Computed values

[r2SCAN+rVV10] Cd3HgTe4 (102) (I-42m, tetragonal), Cd3HgTe4 termination above Cd3HgTe4: γ_surf = 0.34 J/m^2
[r²SCAN] LaYS3 (P21/m), (10-1) surface, ending in S (out of LaS) over S, Y, La (out of LaS) and S: γ_surf = 0.81 J/m^2
[r2SCAN+rVV10] AlCs3As2 (10-1) (P2_1/c, monoclinic), Cs termination above Cs and 2 Cs: γ_surf = 0.28 J/m^2
[r²SCAN] WY6O12 (21-34) (R-3, rhombohedral), 2 O termination above Y6WO8: γ_surf = 1.31 J/m^2
[r²SCAN] ZrNiGe (Pnma), (100) surface, ending in half a plane of Zr over half a plane of Zr and Ni: γ_surf = 2.28 J/m^2
[r²SCAN] cubic double perovskite GaSr2SbO6 (111), a half layer of Ga termination above SrO3: γ_surf = 1.60 J/m^2
[r²SCAN] LT-Mo2ZrO8 (010), a half layer of O termination above O, Mo, 2 O, Zr, a half layer of O and O: γ_surf = 0.56 J/m^2
[r²SCAN] Al2FeMn (110) (Pmmm, orthorhombic), Al2FeMn termination above Al2FeMn: γ_surf = 1.84 J/m^2